| crystal | space group | case | theory | remark | result |
|---|---|---|---|---|---|
| Ba-Pt-Al compound Ba2Pt2Al | R-3m | (11-20) surface plane, 4.4 Å film | r2SCAN | doubtful | N(E) within ~0.2 eV of E_F 0.723 states/eV per atom |
| Hf-Pd-Au compound HfPd2Au6 | C2/m | (001) surface plane, 12.3 Å film | HSE06 | - | N(E) within ~0.2 eV of E_F 0.293 states/eV per atom |
| Nb4GeC2Sb | P-6m2 | (11-20) surface plane, 6.5 Å film | vdW-DF2 | doubtful | N(E) within ~0.2 eV of E_F 0.585 states/eV per atom |
| Ti-Ru-Al compound Ti3Ru4Al | I4/mmm | - | HSE06 | - | N(E) within ~0.2 eV of E_F 0.289 states/eV per atom |
| Sr-Mg-Zn compound Sr2Mg6Zn3 | P-62m | (10-10) surface plane, 14.7 Å film | HSE12s | doubtful | N(E) within ~0.2 eV of E_F 0.548 states/eV per atom |
| Mg-Zr-Pd-Ag compound MgZrPdAg | F-43m | (110) surface plane, 4.6 Å film | HSE06 | - | N(E) within ~0.2 eV of E_F 0.764 states/eV per atom |
| Sr-La-Rh compound Sr2LaRh | R3m | - | r2SCAN+SOC | - | N(E) within ~0.2 eV of E_F 0.704 states/eV per atom; average Fermi velocity 2.728 10⁵ m/s |
| Mn-Rh-Ni-Ga compound MnRhNiGa | F-43m | (110) surface plane, 6.2 Å film | r2SCAN+rVV10 | - | N(E) within ~0.2 eV of E_F 0.497 states/eV per atom; spin polarization near the Fermi level -10.76 %; max. atomic spin moment m_s 4.189 μB |